Calculated properties

YSc2N3 (P-3m1) was studied in HSE06, where its calculated E_g (direct) equals 1.77 eV.
Mo3Mn3C (Fd-3m) was studied in r²SCAN, quasi-harmonic to first order, where its r2SCAN-calculated average linear thermal expansivity at T = 300 K equals 8.2 10⁻⁶/K, its r²SCAN mean coefficient of linear thermal expansion (CLTE) between 300 and 1000 K equals 9.1 10⁻⁶/K, its average Grüneisen parameter at 300 K (r2SCAN) equals 1.53 and its isochoric temperature derivative of pressure at 300 K from r2SCAN equals 4.31 MPa/K.
MgSnSb₂ (I4̄2d) was studied in r²SCAN+rVV10, where its κ_L along a at 300 K (BTE, r2SCAN) equals 7.88 W m⁻¹ K⁻¹, its r2SCAN lattice thermal conductivity κ_L in the b direction at 300 K from the phonon Boltzmann equation equals 7.88 W m⁻¹ K⁻¹, its lattice thermal conductivity along the c axis at 300 K (BTE, r2SCAN) equals 8.02 W m⁻¹ K⁻¹, its Λ at κ_cum/κ_L = 0.5 (r2SCAN phonon BTE, 300 K) equals 311.9 nm, its direction-averaged phonon thermal conductivity of the isotopically pure crystal at 300 K from the Boltzmann transport equation with r2SCAN equals 8.04 W m⁻¹ K⁻¹ and its r2SCAN BTE 4ph share of heat-carrying phonon scattering at T = 300 K equals 18.9 %.
Within full matrix elements in PBEsol, on HSE06's bands, BeSnP2 (I-42d) is found to have a mobility of holes computed using the full matrix elements of 430 cm2/V·s.
Ta₃O₂ (Aem2) was studied in r²SCAN+rVV10, where its V/N equals 14.1 Å^3/atom.
Within HSE06 with spin-orbit coupling, TiTe₅ (Cmcm) is found to have an E_inv (HSE06, negative for inverted bands) of -0.30 eV, a HSE06+SOC band gap of 0.00 eV and a topological bandgap E_g,topo (HSE06) of 0.00 eV.
NdNiSb₂ (P4/nmm) was studied in r²SCAN (remark: 4f moments left out), where its magnetic moment equals 0.00 μB/atom.
Within r²SCAN, a (010) slab of monoclinic double perovskite Sr₂MnTeO₆ is found to have a surface energy of 1.15 J m⁻².
MgHf₃N₄ (Pm3̄m) was studied in r²SCAN, where its magnetic moment equals 0.00 μB/atom.
ZrCl₂ (P6₃/mmc) was studied in PBEsol, with HSE06's band energies, where its share of electron resistivity from LA and TA phonon scattering (nearest 5%) equals 5 %, its electron transport relaxation time τ_e equals 32 fs, its electron mobility μ_e along the most favorable axis, from full electron–phonon matrix elements equals 89 cm2/V·s, its magnitude of the Seebeck coefficient at an electron concentration of 10¹⁸ cm⁻³ in that model equals 520 μV/K, its electron density-of-states effective mass (HSE06) equals 2.19 m0 and its relative contribution of acoustic modes to the resistivity of holes, to the nearest 5% equals 5 %.
Within r²SCAN, Mg₃Fe₃(PO₄)₄ (P1) is found to have a bulk modulus B_0 of 80 GPa.
Within optB86b-vdW, Bi₄GeTe₇ (P3̄m1) is found to have a density of 7.49 g/cm^3 and an energy above the convex hull of competing phases of 1 meV per atom. Experiment gives it a density of 7.638 g/cm³ (trigonal, calculated from lattice parameters).
Ba₃Al₃NbSi₂O₁₄ (P321) was studied in Boltzmann equation in r²SCAN, where its ratio of coherence conductivity κ_c to total lattice thermal conductivity κ_L at 300 K (BTE with the r2SCAN functional) equals 14.02 %, its ratio of κ_L in the most conductive direction to that in the least conductive at 300 K (Boltzmann transport, r²SCAN) equals 1.40, its r2SCAN phonon thermal conductivity κ_ph in the direction of poorest heat conduction at 300 K equals 3.18 W m⁻¹ K⁻¹, its average frequency-normalised phonon linewidth at 300 K (Boltzmann transport, r2SCAN) equals 1.93 % and its orientation-averaged phonon thermal conductivity at 300 K from r²SCAN Boltzmann transport calculations equals 3.61 W m⁻¹ K⁻¹.
Within r²SCAN, VCo₄Ga₃ (I4/mmm) is found to have an intermediate-to-maximum principal plasma frequency ratio of 1, a solar absorptance of a flat surface of 46 %, a light transmittance τ_v of a layer of thickness 200 nm under daylight illumination of 0.00 %, a −Re(ε)/Im(ε) at a wavelength of 555 nm of 0.00, an optical reflectivity at a wavelength of 555 nm of 53 % and a polarization contrast in reflectance at 555 nm of 2 points.
Within r²SCAN, Dy2Tl (Pmmn) is found to have a bulk modulus B_0 of 59 GPa.
Sn₄GeTe₄Se (R3m) was studied in HSE06+D3, where its calculated E_g (direct) equals 0.34 eV, its density equals 6.54 g/cm^3 and its energy above the convex hull of competing phases equals 22 meV per atom.
Within r²SCAN+rVV10, BaCd (Cmcm) is found to have a V/N of 39.0 Å^3/atom.
Y₃ThN₄ (Cmmm) was studied in r²SCAN, where its magnetic moment equals 0.00 μB/atom.
CaWO₄ (I4₁/a) was studied in r²SCAN+U, where its density equals 6.13 g/cm^3 and its energy above the convex hull of competing phases equals -127 meV per atom. Experimentally, it has a density of 6.1 g/cm³ (scheelite, specific gravity).
Within r²SCAN, V₃C₂ (R3̄m) is found to have a bulk modulus B_0 of 253 GPa.
A (101) slab of RbIn₃S₅ (P2/m) was studied in r²SCAN, where its IP equals 4.62 eV.
Cd(NH₂)I (Pnma) was studied in r²SCAN+D4, where its V/N equals 20.2 Å^3/atom.
Within r²SCAN+rVV10, Zn3InAlSe6 (R3) is found to have a formation energy of -0.83 eV atom⁻¹.
Within r²SCAN, Nb₄AlC₂ (P6₃/mmc) is found to have a transport spin polarisation P_t (negative for minority spin) of 0.00 %, a min. plasma freq. over all directions of 2.28 eV, a plasma frequency maximized over polarization directions of 4.63 eV, a resistivity–mean free path product of 13.5 10⁻¹⁶ Ω m², a best-axis resistivity scaling figure of merit ρ_0 × λ of 10.2 10⁻¹⁶ Ω m² and a resistivity scaling figure of merit ρ_0 × λ (worst axis) of 37.1 10⁻¹⁶ Ω m².